Simulation summary

We ran r2SCAN+rVV10 on the reaction O-SiH2(NHtBu)* + NH3 → O-SiH(NH2)(NHtBu)* + H2 (co-reactant's ligand exchange; following O-H* + SiH2(NHtBu)2 → O-SiH2(NHtBu)* + tBuNH2; the grafted Si is bonded to one O of the surface) on α-cristobalite SiO2(101) with 4.9 single silanols per nm² (1.63 nm² cell) and found that its TS bond length of the new Si-N bond is 1.87 Å, its TS bond length of the new H-O bond is 1.52 Å, its H–H separation in the transition state (bond formed in the reaction) is 0.87 Å, its TS bond length of the scissile N-H bond is 1.08 Å, its TS bond length of the scissile O-H bond is 1.38 Å and its TS bond length of the scissile Si-H bond is 1.82 Å.